First-principles data

[r2SCAN molecular dynamics] HF-treated Si(111) (starting termination of one H per top Si, uptake of 1.7 HF per nm²), recoil ejection of H from the surface, 4.474 eV H recoil perpendicular to and away from the surface, outermost site, 1 H–Si surface bond, cell area 1.15 nm², 0 K, one run: greatest force pulling the H back = 2.81 eV/Å, rise of the H at the greatest force = 0.98 Å, angle of its flight from the normal (as the H comes clear) = 43 degrees, kinetic energy of its lateral motion (as the H comes clear) = 0.22 eV, kinetic energy of the slab (as the H comes clear) = 0.14 eV, largest displacement in the slab (as the H comes clear) = 0.14 Å